DFT results

According to transition-state theory on rev-vdW-DF2//r2SCAN+rVV10, the reaction B2H6 → H* + B2H5* (dissociative adsorption) on unpassivated TiN(100) surface (surface cell area 1.16 nm²) (remark: r2SCAN+rVV10 missed its lab check on barriers; a lower path may exist) has a log10 of the rate constant of crossing the barrier in s⁻¹ (from the adsorbed state, 300 °C) of -0.5 and a log10 of the rate constant of crossing the barrier in s⁻¹ (from the adsorbed state, 400 °C) of 1.6.

According to PBEsol on HSE06 geometries, the Si_Zr–Oᵢ complex in monoclinic zirconium oxide (No. 14) (charge +1, spin 1/2, about C1 symmetry, nucleus: O with 1 Si at 1.78 Å and 2 Zr at 2.10 to 2.22 Å, 2.3 Å from the atom with the most spin) has an isotropic ¹⁷O hyperfine coupling a of -11.3 MHz, an axial ¹⁷O hyperfine coupling b (A∥ = a + 2b) of -18.0 MHz, a quadrupole coupling eQVzz/h of ¹⁷O of -2.52 MHz and a net spin on the atom (in its Voronoi cell) of 0.113 electrons.

According to r2SCAN+rVV10 on rev-vdW-DF2 geometries, an ordered monolayer of the phosphonic acid C7H9O3P (R-PO(OH)2 → RPO3H* + H*, R = benzyl, H* on a surface anion) on adsorbate-free AlN(101̄0) (coverage 4.32 molecules nm⁻², 2 per surface cell) (remark: not checked against measurements; protons moved, so the layer isn't quite the equation's product; the molecules pull a cation off the surface, and may etch it) has a reaction energy per molecule (from the uncoated surface and the gas, negative if favourable) of -6.31 eV.

At the RPBE//r2SCAN+rVV10 level, the reaction HBr(g) → Br(surface) + 1/2 H2(g) on Br adsorbed on clean Nb(110), coverage 1.1 nm⁻² (surface unit cell of 0.92 nm²) (remark: r2SCAN+rVV10 missed its lab check) shows a mean reaction energy (from zero up to this coverage) of -2.25 eV.

According to HSE06 hybrid DFT, a vanadium-on-Zn substitution in IGZO (No. 160) (ordered configuration, +1 charge state, 2 unpaired spins) (remark: its small supercell probably lowers the symmetry) has a distance from V to O (the 3 nearest O) of 1.92 Å, a stretching force constant between V and O (the 3 nearest O) of 10.1 eV/Å², a distance from V to O (the 4th nearest O) of 2.00 Å, a stretching force constant between V and O (the 4th nearest O) of 4.9 eV/Å², a distance from V to O (the 5th nearest O) of 2.22 Å and a stretching force constant between V and O (the 5th nearest O) of 0.1 eV/Å².

At the rev-vdW-DF2 level, the band of the C-H stretch of CH3 bonded to O (the 2nd highest in wavenumber of 3 such; one mode per cell) at the reacting site before the step OMe* + H* → MeOH (earlier: MeOH dissociates at a bond to H) on clean Ir(111) (1.0 nm² supercell) (remark: not checked against measurements) shows an infrared intensity (per cell, field normal to the surface) of 0.1 km/mol.

At the optB88-vdW//rev-vdW-DF2 level, cyclo[C(CH₃)(SiI)CHCHCHCH]* on Si-terminated HfSi(210) (b < c < a setting) (remark: the same calculation in rev-vdW-DF2 missed its lab check; some starts fell apart, so it may be short-lived) shows a formation energy (against CH4(g), SiH4(g), HI(g) and H2(g)) of 3.68 eV.

At the transition-state theory with Eckart tunneling on PBE0-D3(BJ)//ωB97X-D3(BJ) level, the gas-phase ligand exchange Hf(N(CH3)2)3Cp + AlCl3 → Hf(N(CH3)2)3Cl + AlCpCl2 (remark: not checked against measurements; overstated, as the saddle lies below the reactants; the pair may be trapped as a complex) shows a log10 of the rate constant in cm³ molecule⁻¹ s⁻¹ (100 °C, high-pressure limit) of -9.9, a log10 of the rate constant in cm³ molecule⁻¹ s⁻¹ (200 °C, high-pressure limit) of -11.2, a log10 of the rate constant in cm³ molecule⁻¹ s⁻¹ (300 °C, high-pressure limit) of -12.2 and a log10 of the rate constant in cm³ molecule⁻¹ s⁻¹ (400 °C, high-pressure limit) of -12.9.